DFT results

O-vacancy defect in amorphous Ga2O3 (180-atom sample no. 2, Fermi level at the conduction band minimum, against ½O2) was studied in DD-PBE0 (remark: a learned potential made the glass; not checked against measurements), where its E_form (q = +2, most stable site) equals 4.54 eV and its E_form (q = 0, most stable site) equals 2.86 eV. Within DD-PBE0, O-vacancy defect in a-InGaZnO4 cooled at 270 K ps⁻¹ (168-atom sample no. 2, Fermi level at the conduction band minimum, against ½O2) (remark: a learned potential made the glass; not checked against measurements; corrected for the glass's own relaxation) is found to have an E_form (q = +2, most stable site) of 2.78 eV. Within DD-PBE0, H interstitial in amorphous In-Ga-Zn-O (In:Ga:Zn = 2:1:3) (162-atom sample no. 6, Fermi level at the conduction band minimum, against ½H2) (remark: a learned potential made the glass; not checked against measurements) is found to have an E_form (q = +1, most stable site) of -1.07 eV and a formation energy at the most stable site in charge state -1 (hydride only at charge -1) of 0.61 eV. H interstitial in amorphous In-Ga-Zn-O (In:Ga:Zn = 2:2:1) (mean over samples, Fermi level at the conduction band minimum, against ½H2) was studied in HSE06 hybrid DFT (remark: a learned potential made the glass; not checked against measurements), where its E_form (q = +1, most stable site) equals -1.08 eV and its formation energy at the most stable site in charge state -1 (hydride only at charge -1) equals 0.58 eV. interstitial H in amorphous In-Ga oxide (In:Ga = 1:5) (180-atom sample no. 2, Fermi level at the conduction band minimum, against ½H2) was studied in HISS (remark: a learned potential made the glass; not checked against measurements), where its E_form (q = +1, most stable site) equals -0.06 eV and its formation energy at the most stable site in charge state -1 (hydride only at charge -1) equals 0.07 eV. Within HSE06 hybrid DFT, H at an interstitial site in amorphous Ga-Zn oxide (Ga:Zn = 2:1 at. ratio) (168-atom sample no. 4, Fermi level at the conduction band minimum, against ½H2) (remark: a learned potential made the glass; not checked against measurements) is found to have an E_form (q = +1, most stable site) of -0.51 eV and a formation energy at the most stable site in charge state -1 (hydride only at charge -1) of 0.06 eV. O-vacancy defect in a-In-Ga-Zn-O of metal composition In:Ga:Zn = 1:3:6 (atomic) (154-atom sample no. 4, Fermi level at the conduction band minimum, against ½O2) was studied in HSE06 hybrid DFT (remark: a learned potential made the glass; not checked against measurements; corrected for the glass's own relaxation), where its E_form (q = +2, most stable site) equals 2.78 eV. Within DD-PBE0, interstitial H in amorphous In-Ga oxide (In:Ga = 1:2) (180-atom sample no. 5, Fermi level at the conduction band minimum, against ½H2) (remark: a learned potential made the glass; not checked against measurements; includes a lasting rearrangement of the glass) is found to have a ΔEf of OH adjacent to two trapped electrons at its lowest-energy site (q = -1) of -0.31 eV. Within r2SCAN meta-GGA, H at an interstitial site in amorphous In-Ga oxide (In:Ga = 1:1 at. ratio) (180-atom sample no. 2, Fermi level at the conduction band minimum, against ½H2) (remark: a learned potential made the glass; not checked against measurements; the trap may ionise in a larger cell; includes a lasting rearrangement of the glass) is found to have a ΔEf of OH adjacent to two trapped electrons at its lowest-energy site (q = -1) of 0.78 eV. interstitial H in amorphous Ga-Zn oxide (Ga:Zn = 1:1) (162-atom sample no. 4, Fermi level at the conduction band minimum, against ½H2) was studied in HSE06 hybrid DFT (remark: a learned potential made the glass; not checked against measurements; includes a lasting rearrangement of the glass), where its ΔEf of OH adjacent to two trapped electrons at its lowest-energy site (q = -1) equals 0.18 eV. Within DD-PBE0, H interstitial in amorphous In-Ga-Zn-O (In:Ga:Zn = 5:1:6) (162-atom sample no. 1, Fermi level at the conduction band minimum, against ½H2) (remark: a learned potential made the glass; not checked against measurements) is found to have an E_form (q = +1, most stable site) of -0.94 eV and a formation energy at the most stable site in charge state -1 (hydride only at charge -1) of 0.72 eV. O-vacancy defect in a-In-Ga-Zn-O of metal composition In:Ga:Zn = 2:1:2 (atomic) (mean over samples, Fermi level at the conduction band minimum, against ½O2) was studied in DD-PBE0 (remark: a learned potential made the glass; not checked against measurements), where its E_form (q = +2, most stable site) equals 2.46 eV and its E_form (q = 0, most stable site) equals 2.33 eV. an O vacancy in amorphous In-Ga-Zn oxide (In:Ga:Zn = 4:1:1) (174-atom sample no. 3, Fermi level at the conduction band minimum, against ½O2) was studied in r2SCAN meta-GGA (remark: a learned potential made the glass; not checked against measurements), where its E_form (q = +2, most stable site) equals 1.72 eV. H interstitial in amorphous In-Ga-Zn-O (In:Ga:Zn = 1:2:1) (171-atom sample no. 2, Fermi level at the conduction band minimum, against ½H2) was studied in HSE06 (relaxed in HSE06) (remark: a learned potential made the glass; not checked against measurements; includes a lasting rearrangement of the glass), where its ΔEf of OH adjacent to two trapped electrons at its lowest-energy site (q = -1) equals -0.14 eV. H interstitial in amorphous In-Ga-Zn-O (In:Ga:Zn = 10:1:1) (177-atom sample no. 7, Fermi level at the conduction band minimum, against ½H2) was studied in r2SCAN meta-GGA (remark: a learned potential made the glass; not checked against measurements), where its E_form (q = +1, most stable site) equals -1.59 eV and its formation energy at the most stable site in charge state -1 (hydride only at charge -1) equals 0.82 eV. Within HSE06 hybrid DFT, V_O in a-Ga-Zn-O (Ga:Zn = 1:2) (156-atom sample no. 6, Fermi level at the conduction band minimum, against ½O2) (remark: a learned potential made the glass; not checked against measurements) is found to have an E_form (q = +2, most stable site) of 3.57 eV. interstitial H in amorphous In-Ga-Zn oxide (In:Ga:Zn = 3:1:2) (168-atom sample no. 6, Fermi level at the conduction band minimum, against ½H2) was studied in DD-PBE0 (remark: a learned potential made the glass; not checked against measurements; includes a lasting rearrangement of the glass), where its ΔEf of OH adjacent to two trapped electrons at its lowest-energy site (q = -1) equals 0.58 eV. Within HISS, O-vacancy defect in a-In-Ga-Zn-O of metal composition In:Ga:Zn = 3:1:1 (atomic) (168-atom sample no. 7, Fermi level at the conduction band minimum, against ½O2) (remark: a learned potential made the glass; not checked against measurements) is found to have an E_form (q = +2, most stable site) of 2.39 eV and an E_form (q = 0, most stable site) of 2.66 eV. Within r2SCAN meta-GGA, H at an interstitial site in amorphous Ga-Zn oxide (Ga:Zn = 1:5 at. ratio) (150-atom sample no. 4, Fermi level at the conduction band minimum, against ½H2) (remark: a learned potential made the glass; not checked against measurements; includes a lasting rearrangement of the glass) is found to have a ΔEf of OH adjacent to two trapped electrons at its lowest-energy site (q = -1) of 0.33 eV. H interstitial in amorphous In-Ga-Zn-O (In:Ga:Zn = 5:1:3) (168-atom sample no. 4, Fermi level at the conduction band minimum, against ½H2) was studied in DD-PBE0 (remark: a learned potential made the glass; not checked against measurements), where its E_form (q = +1, most stable site) equals -1.01 eV and its formation energy at the most stable site in charge state -1 (hydride only at charge -1) equals 0.66 eV. an O vacancy in amorphous In-Zn oxide (In:Zn = 1:5) (150-atom sample no. 4, Fermi level at the conduction band minimum, against ½O2) was studied in HISS (remark: a learned potential made the glass; not checked against measurements; corrected for the glass's own relaxation), where its E_form (q = +2, most stable site) equals 2.61 eV and its E_form (q = 0, most stable site) equals 3.07 eV. Within HSE06 (relaxed in HSE06), H at an interstitial site in amorphous In-Zn oxide (In:Zn = 1:3 at. ratio) (153-atom sample no. 1, Fermi level at the conduction band minimum, against ½H2) (remark: a learned potential made the glass; not checked against measurements; the trap may ionise in a larger cell; includes a lasting rearrangement of the glass) is found to have a ΔEf of OH adjacent to two trapped electrons at its lowest-energy site (q = -1) of -0.11 eV. Within r2SCAN meta-GGA, O-vacancy defect in a-In-Ga-Zn-O of metal composition In:Ga:Zn = 1:3:2 (atomic) (168-atom sample no. 7, Fermi level at the conduction band minimum, against ½O2) (remark: a learned potential made the glass; not checked against measurements) is found to have an E_form (q = +2, most stable site) of 2.99 eV and an E_form (q = 0, most stable site) of 2.48 eV. O-vacancy defect in a-In-Ga-Zn-O of metal composition In:Ga:Zn = 1:1:4 (atomic) (156-atom sample no. 5, Fermi level at the conduction band minimum, against ½O2) was studied in DD-PBE0 (remark: a learned potential made the glass; not checked against measurements; corrected for the glass's own relaxation), where its E_form (q = +2, most stable site) equals 3.08 eV.